Computed values

At the r2SCAN on PBEsol geometries level, argon atoms randomly occupying rhodium lattice sites in Rh (space group #225) (concentration of 2.9 per 100 host sites) shows an approximate relative contribution of rhodium to the PDOS at EF of 100 % and an approximate relative contribution of argon to the PDOS at EF of 0.0 %.
According to HSE06 hybrid DFT, interstitial N next to a Ti atom occupying a Hf lattice site in monoclinic HfO₂ (space group #14) (overall spin moment 1 μB when the defect charge is -2, 0 μB when it is -3, metastable arrangement when it is -2) (remark: one charge is never the lowest (negative U); the same atoms are lower as another defect; such values missed their lab check) has a lattice relaxation energy in charge state -2, starting from the relaxed structure of charge state -3 of 1.82 eV, an electron–phonon coupling strength (Huang–Rhys factor) in charge state -2, from the geometry of charge state -3 of 73, an accepting-mode phonon energy ħΩ for charge state -2, along the -2/-3 configuration coordinate of 22 meV, a lattice relaxation energy in charge state -3, starting from the relaxed structure of charge state -2 of 1.63 eV, an electron–phonon coupling strength (Huang–Rhys factor) in charge state -3, from the geometry of charge state -2 of 64 and an accepting-mode phonon energy ħΩ for charge state -3, along the -2/-3 configuration coordinate of 22 meV.